Computed values

| compound | space group | theory | result |
|---|---|---|---|
| LuI3 | P63/mmc, hexagonal | r2SCAN+D4 | CBM effective mass 0.69 m₀ |
| LuTi2O5Cl | Cm, monoclinic | r²SCAN | theoretical density 5.41 g/cm³; ΔE vs. competing phases 23 meV/atom |
| MgGa2N2 | R-3m | HSE | enthalpy of formation -0.55 eV atom⁻¹ |
| RbPtBi | Pnma | a learned potential, on a structure that the potential relaxed and DFT didn't | volume after relaxation with a machine-learning interatomic potential instead of DFT 26.76 Å^3/atom; MLIP formation energy (MLIP-relaxed structure, no DFT relaxation) -0.174 eV atom⁻¹; MLIP energy above competing phases (MLIP-relaxed structure, no DFT relaxation) 120 meV/atom |